Calculations on Na at the coincidence interface of Cu(111) with bcc Ta(110) (substituting on the most open Cu site, one solute atom per 0.78 nm², matched at 14:10 surface cells, rotated by 10.2°, Ta strained by 3.1% and -2.7%) with r2SCAN meta-GGA (remark: not checked against measurements; an idealized interface, with no sites tried inside the Ta) yield a solute segregation energy, referenced to a substitutional site in bulk Cu (negative values favour segregation) of 0.21 eV.

With r2SCAN meta-GGA, we obtain for Pd segregated to the coincidence interface between Cu(111) and C-terminated 3C-SiC(-1-1-1) (one solute atom per 0.72 nm², matched at 13:9 surface cells, rotated by 13.9°, SiC strained by -1.4% and -1.4%) (remark: not checked against measurements; an idealized interface, with no sites tried inside the SiC) an energy change on moving the solute from a substitutional site in bulk Cu to the most stable segregation site of 0.01 eV.

Calculations on Zr solute at the Σ7(321)[-111] STGB of fcc Cu (substituting for Cu 1.6 Å from the boundary plane, one solute atom per 0.96 nm²) with r2SCAN meta-GGA (remark: this method missed its lab check) yield a solute segregation energy, referenced to a substitutional site in bulk Cu (negative values favour segregation) of -0.78 eV.

With r2SCAN meta-GGA, we obtain for Pt segregant at the N-terminated Cu(111)/WC-type TaN(0001) coincidence interface (one solute atom per 0.66 nm², matched at 4:3 surface cells, rotated by 30°, TaN strained by -0.6% and -0.6%) (remark: not checked against measurements; an idealized interface, with no sites tried inside the TaN) an energy change on moving the solute from a substitutional site in bulk Cu to the most stable segregation site of -0.01 eV.

With r2SCAN meta-GGA, we obtain for Ga at the Cu(111)/TiN(111) coincidence interface with N-terminated TiN (substituting for Cu 0.8 Å from the interface plane, one solute atom per 0.66 nm², matched at 4:3 surface cells, rotated by 30°, TiN strained by -2.4% and -2.4%) (remark: not checked against measurements; an idealized interface, with no sites tried inside the TiN) a solute segregation energy, referenced to a substitutional site in bulk Cu (negative values favour segregation) of 0.27 eV.

With DFT (PBEsol), we obtain for yttrium at the coincidence-lattice interface of copper (111) with the aluminum-terminated (0001) face of α-phase Al2O3 (one solute atom per 0.72 nm², matched at 13:4 surface cells, rotated by 13.9°, Al2O3 strained by -4.2% and -4.2%) (remark: not checked against measurements; an idealized interface, with no sites tried inside the Al2O3; the cell's two interfaces act on each other across the thin layer; a lower, rearranged form isn't counted) an energy change on moving the solute from a substitutional site in bulk Cu to the most stable segregation site of -3.38 eV.

Calculations on Sn at the coincidence interface of Cu(111) with two sheets of 2H-MoS2 (substituting on the most compressed Cu site, one solute atom per 1.04 nm², matched at 19:12 surface cells, rotated by 6.6°, MoS2 strained by -0.2% and -0.2%) with r²SCAN+rVV10 (remark: not checked against measurements; an idealized interface, with no sites tried inside the MoS2) yield a solute segregation energy, referenced to a substitutional site in bulk Cu (negative values favour segregation) of 0.33 eV.